Calculated properties

Mg5ZnS2Te4 (P3m1) / PET-OMAD-S (machine-learned potential) / single-crystal elastic constant C44 11.26 GPa / Poisson's ratio (Hill) 0.346 / vL (polycrystal) 4.061 km/s / transverse elastic wave velocity in the polycrystal 1.971 km/s / θD^el 215.6 K
NiCuAl2 (I-4m2) / EAM (force field) (remark: doubtful: it relaxed to a cell whose proportions differ from the given one's by over 8%) / lowest optical-branch frequency at the BZ center (negative for an imaginary mode) 141.4 cm^-1
BaMgPt2O6 (Amm2) / DFT-PBEsol (remark: doubtful) / directionally averaged hole effective mass (harmonic mean) 2.010 m0
GeV3C3Sn (Amm2) / DFT-HSE06 / DOS near EF (about ±0.2 eV) 0.297 states/eV per atom
SnZnSe2 (R3m) / PBEsol on HSE06 bands + spin-orbit coupling / one-third of the trace of the electron mobility tensor at room temperature 537.7 cm² V⁻¹ s⁻¹ / ab-plane electron mobility μe at room temperature 515.8 cm² V⁻¹ s⁻¹ / μe,∥c (300 K) 581.6 cm² V⁻¹ s⁻¹ / Tr(μh)/3 at room temperature 124.6 cm² V⁻¹ s⁻¹ / basal-plane hole mobility at room temperature 69.28 cm² V⁻¹ s⁻¹ / hole mobility μh along [001] at room temperature 235.3 cm² V⁻¹ s⁻¹
Ga2S2Te (I4_1md) / GW (G0W0@PBE) / theoretical energy band gap 3.4 eV
PtNi2Ga (I-4m2) / DFT-HSE06 / magnetic moment 0.4 μB per atom
BaCaPt2O6 (Amm2) / DD-r2SCANH / theoretical energy band gap 2.6 eV